Calculated properties

crystal  case  theory  remark  Fermi contact hyperfine constant of ⁷⁵As [MHz]  ⁷⁵As anisotropic hyperfine constant b (A∥ = a + 2b) [MHz]
GaAs  Te_As-V_Ga complex, charge -1, spin 1/2, about Cs symmetry, nucleus: As with 3 Ga at 2.42 to 2.45 Å, 3.68 Å from the atom with the most spin, mean of 2 alike  hybrid DFT (HSE06)  sensitive to the k-mesh; the isotropic part lacks core polarization; in a test radical the isotropic part was over 25% off the all-electron value  98.2  15.4